First-principles data

Within DFT-PBEsol, the band of the bend of OH bonded to Si (mixed with the Si-O stretch of OH bonded to Si; one mode per cell) at the reacting site after the step O-HfBr3* + H2S → O-HfBr2(SH)* + HBr (earlier: HfBr4 binds at O-H and loses Br as HBr) on α-cristobalite SiO2(101) surface with 4.9 single silanol groups per nm² (1.6 nm² per periodic cell) (remark: not checked against measurements; the product may have lower forms; rough, from few k-points) is found to have an infrared intensity (per cell, summed over both in-plane directions) of 130 km/mol.